{"compound": "monoclinic Mg3Zr2TiN6", "space_group": "C2/m, No. 12", "method": "DFT (PBEsol)", "longitudinal acoustic velocity (polycrystalline average) [km s⁻¹]": 8.738, "shear sound speed (polycrystalline) [km s⁻¹]": 5.289, "ΘD (elastic) [K]": 787.6}
{"compound": "tetragonal RbNaMg2P2", "space_group": "P4mm, No. 99", "method": "DFT-LDA", "me* [m_0]": 0.18}
{"compound": "CsRbMg3SiAs4", "space_group": "P2", "system": "+4.5% shear strain between [010] and [100]", "method": "HSE06 hybrid DFT", "calculated energy band gap [eV]": 1.7}
{"compound": "tetragonal Y4RuCo", "space_group": "I422, No. 97", "system": "on the lattice of Sc4RuCo", "method": "HSE03", "remark": "without LO-TO splitting", "highest-frequency Γ mode without LO–TO splitting [cm^-1]": 245}
{"compound": "orthorhombic ordered Mo0.5W0.5Co3", "space_group": "Cmmm, No. 65", "method": "DFT-LDA", "remark": "doubtful: it includes the strain energy of another functional's geometry", "ΔH_mix relative to MoCo3 (I4/mmm) and WCo3 (I4/mmm) [meV atom⁻¹]": -0.039}
{"compound": "rhombohedral MoCuAl4", "space_group": "R-3m, No. 166", "method": "DFT (PBEsol)", "electronic density of states near the Fermi level (within about 0.2 eV) [states/eV per atom]": 0.480, "G_Hill [GPa]": 28.24, "Hill-averaged Young's modulus [GPa]": 78.00, "elastic stiffness coefficient c11 [GPa]": 122.4, "elastic stiffness coefficient c12 [GPa]": 92.79, "elastic stiffness coefficient c13 [GPa]": 100.1}
{"compound": "Ag2ZnPbSe4", "space_group": "I-4", "system": "on the lattice of Ag2ZnGeSe4", "method": "DFT-LDA", "calculated energy band gap [eV]": 0.0}
{"compound": "orthorhombic Hf2ZrPb3", "space_group": "Cmmm, No. 65", "method": "PET-OMat-S (machine-learned potential)", "atomic volume [Å³ per atom]": 24}
{"compound": "tetragonal CoNi2MgC", "space_group": "P4/mmm, No. 123", "method": "HSE06 hybrid DFT", "remark": "doubtful: a missing or small moment may come from starting with too little spin, or none", "highest zone-center phonon frequency of the computed cell [cm^-1]": 854.9}
{"compound": "tetragonal InGaAsSb", "space_group": "P4mm, No. 99", "system": "-0.75% biaxial strain in the (001) plane", "method": "DFT (PBEsol)", "atomic volume [Å³ per atom]": 25}
{"compound": "rhombohedral HIrSSe", "space_group": "R3m, No. 160", "method": "PBE0", "calculated minimum direct band gap [eV]": 3.390}
{"compound": "ScCo4Zn", "space_group": "F-43m", "system": "+4.5% uniaxial strain along [111]", "method": "r2SCAN meta-GGA", "electronic density of states near the Fermi level (within about 0.2 eV) [states/eV per atom]": 0.875, "spin polarization P close to the Fermi level [%]": -48.88, "largest single-site spin moment (m_max) [Bohr magnetons]": 1.775, "total energy per atom referenced to zero strain [meV atom⁻¹]": 10.77, "longitudinal stress in uniaxial tension (+) or compression (−) [GPa]": 6.302}
{"compound": "tetragonal NbRh", "space_group": "P4/mmm, No. 123", "system": "+1.6% biaxial strain in the (100) plane, other dimensions held", "method": "HSE06 hybrid DFT", "remark": "without LO-TO splitting", "highest-frequency Γ mode without LO–TO splitting [cm^-1]": 204}
{"compound": "tetragonal Ti2CuGe", "space_group": "P4/mmm, No. 123", "method": "PET-OMat-S (machine-learned potential)", "atomic volume [Å³ per atom]": 15}
{"compound": "monoclinic C2HgN2S2", "space_group": "C2/m, No. 12", "system": "at 1.5 GPa", "method": "HSE06+D3", "calculated minimum direct band gap [eV]": 3.523}
{"compound": "RaPdCl6", "space_group": "R-3m", "method": "PET-MAD-S 1.6 (machine-learned potential)", "lowest zone-center optical phonon frequency (negative if imaginary) [cm^-1]": -27.16}